Simulation summary

compound & symmetry & case & functional & remark & result \\
\hline
Hg3ZnSe2TeS & Pm & +1% biaxial strain in the (001) plane & GGA-PBEsol & - & longest distance from Te to its first shell of neighbours 2.759 Å; strain normal to the (001) plane -0.921 % \\
ordered Ba$_{0.75}$Sr$_{0.25}$Zr$_{0.5}$Hf$_{0.5}$O$_{3}$ & I4mm & - & r²SCAN & doubtful & hole mass (harmonic mean over directions) 1.283 m_e \\
Nb3P & I-42m & - & r²SCAN & - & volume 16.5 Å³/atom \\
HfTiSe2Te2 & - & sheet, +2.4% uniaxial strain in its plane, at right angles to a shortest lattice vector, other dimensions held & GGA-PBE & - & density of states within about 0.2 eV of the Fermi level 0.251 states/eV per atom; energy relative to the unstrained cell 4.060 meV/atom; uniaxial stress, positive in tension 1.261 N/m \\